Simulation summary

Compound; Space group; Case; Theory; Remark; Result
monoclinic ordered Al0.75Ga0.25Te0.5Se0.25S0.25; #8; -; LDA; -; formation energy from the elements -0.56 eV atom⁻¹
tetragonal Ru2CaGe2; #139; -; PBEsol; -; "electronic DOS in a window of about ±0.2 eV centered on the Fermi energy 0.476 states/eV per atom; unscreened plasma energy averaged over polarisation directions 3.121 eV; in-plane Drude plasma frequency 3.488 eV; intraband plasma energy for polarisation parallel to the c axis 2.209 eV; direction-averaged ρλ 19.20 10⁻¹⁶ Ω m²; product of resistivity and electron mean free path in the ab plane 15.29 10⁻¹⁶ Ω m²"
cubic SrNaAs; #216; -; PBEsol; -; linear birefringence (e-ray index minus o-ray index) 0.000
triclinic Cr2MnSe4; #2; -; PBEsol; -; "lattice parameter a 3.570 angstrom; b 6.234 angstrom; c-axis length 6.778 angstrom; crystal density 6.101 g/cm^3; average distance from each atom to its closest neighbor 2.495 angstrom"
tetragonal Cu3Ag2Ta; #99; P = 8 GPa; HSE06; -; electronic DOS in a window of about ±0.2 eV centered on the Fermi energy 0.427 states/eV per atom
monoclinic SrBaH3Br; #12; -; PBEsol; -; "mh* (harmonic average over directions) 0.311 mₑ; G_Hill 20.90 GPa; E_VRH 52.51 GPa; maximum zone-centre phonon frequency ω_max of the modelled cell 992.9 cm^-1; excess enthalpy over a mechanical mixture of P-3m1 Ba2H3Br and P-3m1 Sr2H3Br 5.354 meV/atom; Poisson's ratio (Voigt–Reuss–Hill average) 0.256"
tetragonal Rb2AsBr5; #107; -; PBEsol; -; formation energy from the elements -1.26 eV atom⁻¹
tetragonal ZnCuBa2O4; #123; -; PBEsol; -; "electronic DOS in a window of about ±0.2 eV centered on the Fermi energy 0.088 states/eV per atom; G_Hill 26.06 GPa; E_VRH 69.96 GPa; elastic constant C11 151.6 GPa; elastic constant C12 58.02 GPa; elastic constant C13 38.73 GPa"
hexagonal Ru5Re3; #187; -; PBEsol; -; ρ(300 K) 10.7 micro-ohm cm
rhombohedral PbBrI; #166; -; HSE06+D3; -; cell volume per atom 40.6 Å³ per atom
tetragonal AuTi2Hf; #123; at the lattice parameters of HfZr2Au; HSE06; without LO-TO splitting; highest optical phonon frequency at Γ 190 cm^-1
hexagonal CuCdZr; #187; -; LDA; -; theoretical band-gap energy 0.00 eV
tetragonal ordered ZnZr0.5Ti0.5; #99; at the lattice parameters of Mg2ZrTi; WC; -; "electronic DOS in a window of about ±0.2 eV centered on the Fermi energy 0.821 states/eV per atom; average electron speed at the Fermi level 3.454 10⁵ m/s"
cubic YZn2Sr; #225; -; r2SCAN; -; cell volume per atom 25.4 Å³ per atom
Ge9C; R3m; +1.6% uniaxial strain along [0001], other dimensions held; HSE06; -; theoretical band-gap energy 0.00 eV
orthorhombic GaIr2YCa; #44; +3% [001]/[100] shear strain; PBEsol; -; lowest Γ-point phonon frequency excluding acoustic modes (imaginary reported as negative) 88.72 cm^-1
WMoPt2; Pmm2; -; TM; -; cell volume per atom 15.1 Å³ per atom
hexagonal Ru3LaB2; #191; -; GAM; -; formation energy from the elements -0.35 eV atom⁻¹
Y2Sc2AlN5; R3m; -; r2SCAN; -; formation energy from the elements -1.81 eV atom⁻¹
monoclinic Pt2TiS3Se3; #8; -0.75% (001) biaxial strain; rVV10; -; theoretical direct band gap 0.528 eV
ZnTiO3; Cmc21; +3% uniaxial strain along [010]; r2SCAN; doubtful: two programs disagree under PBEsol; "shortest bond length from O to its first coordination sphere 1.863 angstrom; maximum distance from O to its first-shell neighbors 2.144 angstrom"
cubic TaGdBa2O6; #225; -; DD-r2SCANH; -; net magnetization 0.70 μB per atom
orthorhombic Al4IrTi; #65; -; PBEsol; without LO-TO splitting; highest optical phonon frequency at Γ 416 cm^-1
monoclinic ordered In0.5Ga0.5PO4; #5; -; BEEF-vdW; doubtful; mh* (harmonic average over directions) 4.140 mₑ
rhombohedral AlGaB3N5; #160; -0.75% (0001) biaxial strain; r2SCAN; -; theoretical band-gap energy 2.89 eV
LiSc2NbO6; R3; +1.5% biaxial strain in the (0001) plane; r2SCAN; -; lowest Γ-point phonon frequency excluding acoustic modes (imaginary reported as negative) 160.0 cm^-1
monoclinic ordered In2S0.5Se0.5Te2; #6; -; LDA; -; cell volume per atom 27.0 Å³ per atom
cubic BiSnIn; #216; at the lattice parameters of AgSnBi; LDA; -; "electronic DOS in a window of about ±0.2 eV centered on the Fermi energy 0.563 states/eV per atom; average electron speed at the Fermi level 11.24 10⁵ m/s"
Pb3CaTe4; Cmmm; -; PET-MAD-S 1.6 (machine-learned potential); -; incompressibility 39 GPa
orthorhombic PdTe2; #58; at the lattice parameters of NiTe2; LAK; -; electronic DOS in a window of about ±0.2 eV centered on the Fermi energy 0.502 states/eV per atom
orthorhombic TaSi; #63; -; HISS; -; electronic DOS in a window of about ±0.2 eV centered on the Fermi energy 0.368 states/eV per atom
orthorhombic Mo9W2Nb; #71; +1.5% (010) biaxial strain, out-of-plane dimension fixed; r2SCAN; without LO-TO splitting; highest optical phonon frequency at Γ 257 cm^-1